DFT results

CeTaSbO in P4/nmm by PBEsol+U => net magnetic moment 0.2 μB/atom
CdHg3Te4 in R3m, under an applied pressure of 0.5 GPa by r2SCAN meta-GGA => volume 35 Å³/atom
double perovskite MgLa2GeO6, +3% axial strain in the [11-20] direction by r2SCAN meta-GGA => lowest optical phonon at the zone centre (negative if imaginary) 49.16 cm⁻¹, mean electronic relative permittivity 4.384, long-wavelength refractive index (mean over directions) 2.094
VW2S4 in C2/m by DFT (PBEsol) => Poisson's ratio (Hill average) 0.216, longitudinal speed of sound in a polycrystal 5.262 km/s, transverse speed of sound in a polycrystal 3.166 km/s, elastic Debye temperature 421.6 K
In3AlP3As in R3m by r2SCAN meta-GGA => volume 25 Å³/atom
GeNb3C3Sn in Pmm2, +0.5% (001) biaxial strain by r2SCAN+rVV10 (remark: without LO-TO splitting) => highest zone-center phonon frequency 662 cm-1
Mg4NiRh in Cmmm, -3% biaxial (010) strain at constant perpendicular cell length by r2SCAN meta-GGA => density of states within about 0.2 eV of the Fermi level 0.326 states/eV per atom, energy relative to the unstrained cell 15.62 meV/atom, mean in-plane stress, positive in tension -5.415 GPa
TiPt2S3Se3 in P3m1, -1.5% biaxial strain in the (0001) plane by optB88-vdW (remark: doubtful: the gap is so narrow that the bands may be crossed or inverted) => theoretical band gap 0.1 eV
WNiIrRh in I-4m2 by r2SCAN meta-GGA => lowest optical phonon at the zone centre (negative if imaginary) 138.6 cm⁻¹
InAl3P4 in Pmm2 by r2SCAN meta-GGA => static dielectric constant 10
Au2SiS3 in Cc by HSEsol+SOC => theoretical band gap 2.4 eV
Mg5Zn in P-62m by HSE06 hybrid DFT => density of states within about 0.2 eV of the Fermi level 0.269 states/eV per atom
Ca4As2HI in R-3m by DFT-LDA => mean electron effective mass 0.58 m_e
Cu2SiO3 in Cmc2_1 by r2SCAN meta-GGA (remark: doubtful) => lowest optical phonon at the zone centre (negative if imaginary) 31.77 cm⁻¹, mean electronic relative permittivity 3.942, long-wavelength refractive index (mean over directions) 1.985
LiHg2TlSeS3 in Cm by r2SCAN meta-GGA => density 6.358 g/cm³, mean distance to the nearest neighbour 2.495 Å, lattice constant a 8.348 Å, lattice constant b 8.360 Å, lattice constant c 7.222 Å, β of the conventional cell 125.3 °
CsMgBeF5 in P1 by PET-MAD-S 1.6 (machine-learned potential) => formation energy -3.5 eV/atom
CoIn2 in P4/mmm by HSE06 hybrid DFT => elastic Debye temperature 302.7 K
LuAl2Si2 in P-3m1, +0.8% biaxial strain in the (0001) plane by HSE06 hybrid DFT => lowest optical phonon at the zone centre (negative if imaginary) 151.1 cm⁻¹
TlMgBiBr6 in P312 by DFT-LDA => lowest optical phonon at the zone centre (negative if imaginary) 13.87 cm⁻¹, mean electronic relative permittivity 4.747, long-wavelength refractive index (mean over directions) 2.179
ZnRhF6 in R-3 by r2SCAN meta-GGA => lattice constant a 4.979 Å, lattice constant c 13.66 Å, density 4.795 g/cm³, mean distance to the nearest neighbour 1.931 Å, shortest distance from Rh to its first shell of neighbours 1.919 Å, longest distance from Rh to its first shell of neighbours 1.919 Å
ScRuCo2C in P4/mmm, +2% biaxial (001) strain at constant perpendicular cell length by DFT (PBEsol) (remark: without LO-TO splitting) => highest zone-center phonon frequency 581 cm-1
Nb4AuZnC2 in P-6m2 by PET-MAD-S 1.6 (machine-learned potential) => shear modulus (Hill average) 66.29 GPa, Young's modulus (Hill average) 175.7 GPa, elastic constant C11 254.9 GPa, elastic constant C12 102.4 GPa, elastic constant C13 142.1 GPa, elastic constant C33 227.3 GPa
Cs2AgAs in Cmcm, +3% (001) biaxial strain by DFT (PBEsol) => energy relative to the unstrained cell 6.056 meV/atom, mean in-plane stress, positive in tension 0.866 GPa
CsK2H2F in Immm by r2SCAN meta-GGA => lattice constant a 4.066 Å, lattice constant b 5.304 Å, lattice constant c 13.93 Å, density 2.566 g/cm³, mean distance to the nearest neighbour 2.688 Å, mean distance from K to its 5 nearest neighbours 2.667 Å